DFT results

amorphous In-Zn oxide (In:Zn = 5:1), In atom (neighbours O at 2.12, 2.17, 2.18, 2.26 and 2.31 Å; H at 1.94 Å; nearest metal Zn at 3.22 Å; 1.94 Å from the defect) at interstitial H (charge -1; as H on metal; nearest metals In at 1.9 Å, In at 2.0 Å, In at 2.9 Å, In at 3.1 Å and In at 3.3 Å)
functional: HSE06 ΔSCF on r2SCAN geometries
remark: not checked against measurements; a learned potential made the glass; usually not the lowest form at this charge; includes a lasting rearrangement of the glass; without the cell's charged background, about 0.2 eV higher per unit of positive charge
XPS chemical shift ΔE_b of the In 3d level relative to its mean in the defect-free film: 0.11 eV

a-In-Ga-O (cation ratio In:Ga = 3:1), In atom (with a share of the trapped electrons; neighbours O at 2.13, 2.16, 2.22 and 2.23 Å; nearest metal Ga at 2.68 Å; 1.6 Å from the defect) at an O vacancy (charge 0; the missing O was bonded to 2 In and 1 Ga; nearest metals In at 1.6 Å, Ga at 1.6 Å, In at 2.3 Å, In at 3.2 Å and Ga at 3.5 Å)
functional: LAK ΔSCF on r2SCAN geometries
remark: not checked against measurements; a learned potential made the glass
XPS chemical shift ΔE_b of the In 3d level relative to its mean in the defect-free film: 0.17 eV

a-In-Ga-O (cation ratio In:Ga = 1:1), In atom (neighbours O at 2.12, 2.13, 2.15, 2.29, 2.29 and 2.31 Å; nearest metal Ga at 2.96 Å), quenched sample no. 8, free of defects
functional: LAK ΔSCF on r2SCAN geometries
remark: not checked against measurements; a learned potential made the glass
XPS chemical shift ΔE_b of the In 3d level relative to its mean in the defect-free film: 0.12 eV

a-In-Zn-O (cation ratio In:Zn = 2:1), In atom (with a share of the trapped electrons; neighbours O at 2.07, 2.16, 2.23 and 2.24 Å; nearest metal In at 2.91 Å; 1.88 Å from the defect) at an O vacancy with one H 2.5 Å away (charge -1; as H on metal; the missing O was bonded to 4 In; the metals nearest to the vacant site are In at 1.6 Å, In at 1.9 Å, In at 2.4 Å, In at 2.6 Å and Zn at 3.6 Å)
functional: LAK ΔSCF on r2SCAN geometries
remark: not checked against measurements; a learned potential made the glass; it may ionize in a larger cell; metals trap two of the electrons, and in HSE06 such forms are almost never as stable as charge +1; without the cell's charged background, about 0.2 eV higher per unit of positive charge
XPS chemical shift ΔE_b of the In 3d level relative to its mean in the defect-free film: -0.37 eV

amorphous phase of InGaZnO4 (3 K/ps quench), In atom (with a share of the trapped electrons; neighbours O at 2.20, 2.27, 2.28, 2.29 and 2.41 Å; nearest metal Ga at 2.86 Å; 1.78 Å from the defect) at an O vacancy with one H 2.3 Å away (charge -1; as H on metal; the missing O was bonded to 2 In and 1 Ga; the metals nearest to the vacant site are Ga at 1.4 Å, In at 1.8 Å, In at 2.2 Å, Ga at 3.3 Å and Zn at 3.5 Å)
functional: r2SCAN ΔSCF
remark: not checked against measurements; a learned potential made the glass; metals trap two of the electrons, and in HSE06 such forms are almost never as stable as charge +1; without the cell's charged background, about 0.2 eV higher per unit of positive charge
XPS chemical shift ΔE_b of the In 3d level relative to its mean in the defect-free film: 0.04 eV

amorphous oxide with a metal composition of In:Ga:Zn = 4:1:1, metal with a share of the trapped electrons at an O vacancy (charge 0)
functional: LAK ΔSCF on r2SCAN geometries
remark: not checked against measurements; a learned potential made the glass; some sites may ionize in a larger cell; some sites aren't minima in HSE06; some sites include a lasting rearrangement of the glass
In 3d core-level shift (CLS) averaged over 36 In sites and referenced to the mean In binding energy in the defect-free film: -0.27 eV
lowest In 3d binding energy shift among 36 In sites with respect to the In average in the defect-free film: -0.64 eV
In 3d binding energy minus its mean over In atoms in the defect-free film, highest of 36 sites where the atom in question is In: 0.19 eV
1-standard-deviation spread of the In 3d XPS chemical shift over the 36 sites at which that atom is indium: 0.22 eV
average In 3d binding energy shift of the 5 In atoms coordinated by 3 O, with respect to the In average in the defect-free film: -0.14 eV
average In 3d binding energy shift of the 24 In atoms coordinated by 4 O, with respect to the In average in the defect-free film: -0.31 eV

amorphous oxide with a metal composition of In:Ga:Zn = 3:2:1, In atom (with a share of the trapped electrons; neighbours O at 2.17, 2.18, 2.23, 2.25 and 2.27 Å; nearest metal Ga at 2.70 Å; 4.92 Å from the defect) at an O vacancy holding one H (charge -1; as H on metal; the missing O was bonded to 1 In and 2 Ga; nearest metals Ga at 1.8 Å, In at 2.4 Å, Ga at 2.8 Å, In at 3.4 Å and Ga at 3.5 Å)
functional: LAK ΔSCF on r2SCAN geometries
remark: not checked against measurements; a learned potential made the glass; it may ionize in a larger cell; metals trap two of the electrons, and in HSE06 such forms are almost never as stable as charge +1; without the cell's charged background, about 0.2 eV higher per unit of positive charge
XPS chemical shift ΔE_b of the In 3d level relative to its mean in the defect-free film: -0.98 eV

amorphous In-Zn oxide (In:Zn = 1:2), In atom (neighbours O at 2.03, 2.09, 2.11, 2.21 and 2.28 Å; nearest metal Zn at 2.92 Å), defect-free, quenched sample 4
functional: r2SCAN ΔSCF
remark: not checked against measurements; a learned potential made the glass
XPS chemical shift ΔE_b of the In 3d level relative to its mean in the defect-free film: -0.04 eV

amorphous oxide with a metal composition of In:Ga:Zn = 2:1:3, In atom (with a share of the trapped electrons; neighbours O at 2.09, 2.22, 2.26, 2.45 and 2.47 Å; nearest metal Zn at 2.65 Å; 5.4 Å from the defect) at an O vacancy holding one H (charge -1; as H on metal; the missing O was bonded to 1 Ga and 3 Zn; nearest metals Ga at 1.8 Å, Zn at 1.9 Å, Zn at 2.5 Å, Zn at 2.9 Å and Zn at 3.3 Å)
functional: LAK ΔSCF on r2SCAN geometries
remark: not checked against measurements; a learned potential made the glass; it may ionize in a larger cell; metals trap two of the electrons, and in HSE06 such forms are almost never as stable as charge +1; without the cell's charged background, about 0.2 eV higher per unit of positive charge
XPS chemical shift ΔE_b of the In 3d level relative to its mean in the defect-free film: -1.15 eV

amorphous oxide with a metal composition of In:Ga:Zn = 5:1:3, In atom (with a share of the trapped electrons; neighbours O at 2.16, 2.24, 2.28, 2.31 and 2.34 Å; nearest metal In at 3.15 Å; 1.87 Å from the defect) at an O vacancy (charge 0; the missing O was bonded to 4 In; nearest metals In at 1.8 Å, In at 1.9 Å, In at 1.9 Å, In at 3.6 Å and In at 3.7 Å)
functional: r2SCAN ΔSCF
remark: not checked against measurements; a learned potential made the glass
XPS chemical shift ΔE_b of the In 3d level relative to its mean in the defect-free film: -0.13 eV